Q: What does PET-OMat-S (machine-learned potential) give for a Pt_Rh center in LiRh₂As in No. 225 (1 in 16)?
A: The ΔE_sub is 0.61 eV.

Task: estimate the MACE-MPA-0 (machine-learned potential) result for a B_Si center (site 1 of 2) in Sn₃GeSi₂N₈ in No. 6 (1 in 4).
Answer: ΔE_sub 1.65 eV

Task: estimate the PBE result for a Fe_Co center in B20 CoGe (1 in 16).
Answer: ΔE_sub 0.25 eV

Task: estimate the PET-MAD-S 1.6+D3(BJ) (machine-learned potential) result for an As_P center in chalcopyrite ZnGeP₂ (1 in 16).
Answer: ΔE_sub 0.17 eV

Q: What does LDA give for a C_N center (next to 3 Al and 1 Ga) in GaAlNP in No. 6 (1 in 8) (remark: doubtful: it includes the strain energy of another functional's geometry)?
A: The ΔE_sub is 2.54 eV.

Q: What does r2SCAN give for a Bi_Se center (site 2 of 5) in Hf₂Sn₂S₃Se₅ in No. 6 (1 in 10) (remark: doubtful: it includes the strain energy of another functional's geometry)?
A: The ΔE_sub is 1.45 eV.

Task: estimate the PBE+D3(BJ) result for Ge substituting for Al (site 4 of 4) in Al4TeSe2S in P3m1 (under +0.75% of biaxial strain in the (0001) plane (on the ordered crystal's own axes), 1 in 16).
Answer: ΔE_sub 1.61 eV

Task: estimate the PET-OMat-S (machine-learned potential) result for Mo substituting for Re in MgTaReZn in F-43m (1 in 8).
Answer: ΔE_sub 0.63 eV